Simulation summary

Calculations on Ta2W2Mo in I4mm with LDA yield a density of states within about 0.2 eV of the Fermi level of 0.510 states/eV per atom.

With HLE17, we obtain for monoclinic CSi₂ in No. 12 a density of states within about 0.2 eV of the Fermi level of 0.080 states/eV per atom.